compound & symmetry & case & theory & remark & result \\
\hline
Sr₃Ti₂SnO₉ & P3̄m1, no. 164 & ε = -3.6% along [112̄0], all other strain components zero & evGW@r2SCAN & - & computed min. direct gap 5.672 eV \\
CaCd₂Sb₂ & P3̄m1, no. 164 & P = 8 GPa & HSE & - & computed min. direct gap 1.170 eV \\
In₂Al₃P₅ & I4̄m2, no. 119 & - & DFT-LDA & - & computed min. direct gap 1.314 eV \\
rocksaline MgMoN₂ & - & +4.5% equibiaxial strain in (101̄0), other strain components zero & HSE & - & computed min. direct gap 2.281 eV; E(ε) − E(0) 71.89 meV atom⁻¹; average in-plane stress (σxx + σyy)/2 (tensile > 0) 24.20 GPa \\
BaZnO₂ & P3₁21, no. 152 & uniaxially strained by -2% along [11̄00] & HSE & - & computed min. direct gap 3.956 eV; E(ε) − E(0) 1.984 meV atom⁻¹; uniaxial tensile stress (negative in compression) -1.877 GPa \\
Ga₂Si₂O₇ & C2/m, no. 12 & in the unit cell of In₂Si₂O₇ & DD-r2SCANH & - & computed min. direct gap 5.222 eV \\
zinc-blende SiGe & - & P = 1.5 GPa & HSE & - & computed min. direct gap 2.808 eV \\
SiSe2 & Ibam & - & r2SCAN+D3(BJ) & doubtful: it relaxed to a cell whose proportions differ from the given one's by over 8% & computed min. direct gap 2.305 eV \\
La₂SeO₅ & Aem2, no. 39 & - & r2SCAN+D3(BJ)-ATM & - & computed min. direct gap 4.010 eV \\
CsK₂RbAu₂P₂ & Pm, no. 6 & ε_biax = -1% in the (001) plane & DD-RSH-CAM & - & computed min. direct gap 1.925 eV \\
CdSiCl₆ & R3̄, no. 148 & - & evGW@r2SCAN & - & computed min. direct gap 5.434 eV \\
AlCdInO₄ & R3m, no. 160 & - & SCAN0 & - & computed min. direct gap 3.621 eV \\